trigonal CsInCdBr₆ (space group P312) by mBEEF -> volume 40.1 Å³/atom